Calculated properties

With r2SCAN meta-GGA, we obtain for Hf<sub>2</sub>FeIr (space group No. 123) an average Hf Bader charge of 1.51 e, an average Fe Bader charge of -1.19 e and an average Ir Bader charge of -1.83 e.